First-principles data

compound; case; method; remark; infrared intensity (per cell, summed over both in-plane directions) [km/mol]
hydroxylated (101) face of α-cristobalite SiO₂ with 4.9 OH nm⁻² present as single silanols; band of the antisymmetric C-H stretch of CH3 bonded to C (6 modes per cell) at the reacting site after the step O-H* + Hf(OEt)4 → O-Hf(OEt)3* + EtOH, lateral cell size 1.6 nm²; DFT (PBEsol); "not checked against measurements; the product may have lower forms; rough, from few k-points"; 89